DFT results

* C4 Ga4 Mo7 Ta1 (C2/m), dopants close together: r²SCAN shortest Ta···Ta pair distance d_min 3.027 angstrom